| formula | space group | system | method | remark | result |
|---|---|---|---|---|---|
| indium zirconium fluoride In2ZrF6 | C2/m | - | PET-MAD-S 1.6 (machine-learned potential) | - | volume per atom 19.4 Å3/atom |
| intermetallic WCuAl2 | I4/mmm | - | OFR2 | - | volume per atom 14.0 Å3/atom |
| yttrium cobalt germanide YCo2Ge2 | I4/mmm | -3% biaxial strain in the (001) plane | BEEF-vdW | - | electronic DOS in a window of about ±0.2 eV centered on the Fermi energy 0.491 states/eV per atom; strain energy 19.03 meV/atom; average in-plane stress (tensile positive) -6.928 GPa |
| intermetallic SrLaCo | Cmcm | - | r2SCAN meta-GGA | - | heat of formation 0.11 eV atom⁻¹ |
| BaWSe4 | I41/amd | +2% biaxial strain in the (001) plane, other dimensions held | DFT (PBEsol) | - | calculated minimum direct band gap 1.061 eV |
| intermetallic Ti2Co2Cu | Immm | - | DFT (PBEsol) | - | Debye temperature derived from elastic moduli 354.6 K |
| lanthanum aluminum silicide La2AlSi2 | Immm | - | DFT (PBEsol) | - | minimum optical phonon frequency ω_min at the Γ point (imaginary modes negative) 93.27 cm-1 |
| Mn3GaN | P4/mmm | - | optB88-vdW | not the ground state | magnetic moment per atom 0.00 μB per atom |
| Te2AsPI2 | Pm | - | DSH | - | calculated bandgap energy 1.23 eV |
| lithium silver tin oxide Li3AgSn2O6 | P21 | - | SevenNet-0 (machine-learned potential) | - | VRH shear modulus G 18.79 GPa; Young's modulus (Voigt–Reuss–Hill average) 50.69 GPa; Poisson's ratio (Voigt–Reuss–Hill average) 0.349; longitudinal sound speed in the polycrystalline material 4.226 km/s; v_t (polycrystal) 2.038 km/s; Debye temperature derived from elastic moduli 282.1 K |
| strontium copper platinum germanide SrCuPtGe2 | I-4m2 | - | optPBE-vdW | - | heat of formation -0.57 eV atom⁻¹ |
| magnesium platinum silicide MgPtSi | F-43m | - | GW (G₀W₀@PBE) | - | electronic DOS in a window of about ±0.2 eV centered on the Fermi energy 0.441 states/eV per atom; average Fermi velocity 8.888 10⁵ m/s |
| tin nickel antimonide SnNiSb | F-43m | - | DFT (PBEsol) | - | orientationally averaged ρλ figure of merit 9.209 10⁻¹⁶ Ω m² |
| CaCu2GaGe | I4mm | - | DFT-LDA | - | volume per atom 16.6 Å3/atom |
| intermetallic Nb3Au | P4/mmm | - | OFR2 | - | electronic DOS in a window of about ±0.2 eV centered on the Fermi energy 0.957 states/eV per atom; average Fermi velocity 3.610 10⁵ m/s |
| Si4Ge3Sn | Cm | -3% biaxial strain in the (001) plane | GFN1-xTB (tight binding) | - | electronic DOS in a window of about ±0.2 eV centered on the Fermi energy 0.120 states/eV per atom; strain energy 15.19 meV/atom; average in-plane stress (tensile positive) -3.247 GPa |